Calculated properties

* SrPd3Zn2 (P6/mmm): PBEsol phonon-limited resistivity along the most conductive direction at 300 K 3.43 μΩ·cm, ratio of the resistivity along the least conductive direction to that along the most conductive 4.91, phonon contribution to the electrical resistivity at 77 K (Ziman formula) 1.35 μΩ·cm, phonon-limited temperature coefficient of resistivity α (300 K) 0.352 % per K, Drude scattering time τ at 300 K 25.6 fs, ħω_p (PBEsol) 5.11 eV
* YBi (yttrium bismuthide) (P63/mmc): PBEsol phonon-limited resistivity along the most conductive direction at 300 K 23.68 μΩ·cm, ratio of the resistivity along the least conductive direction to that along the most conductive 1.43, phonon contribution to the electrical resistivity at 77 K (Ziman formula) 4.77 μΩ·cm, phonon-limited temperature coefficient of resistivity α (300 K) 0.35 % per K, Drude scattering time τ at 300 K 32.3 fs, ħω_p (PBEsol) 2.40 eV
* Na3BaSrN (P3m1): PBEsol phonon-limited resistivity along the most conductive direction at 300 K 10.20 μΩ·cm, ratio of the resistivity along the least conductive direction to that along the most conductive 9.52, phonon contribution to the electrical resistivity at 77 K (Ziman formula) 2.69 μΩ·cm, phonon-limited temperature coefficient of resistivity α (300 K) 0.356 % per K, Drude scattering time τ at 300 K 24.3 fs, ħω_p (PBEsol) 3.72 eV
* NbNi6Sb (P-6m2): PBEsol phonon-limited resistivity along the most conductive direction at 300 K 25.18 μΩ·cm, ratio of the resistivity along the least conductive direction to that along the most conductive 1.88, phonon contribution to the electrical resistivity at 77 K (Ziman formula) 5.06 μΩ·cm, phonon-limited temperature coefficient of resistivity α (300 K) 0.37 % per K, Drude scattering time τ at 300 K 15.4 fs, ħω_p (PBEsol) 2.95 eV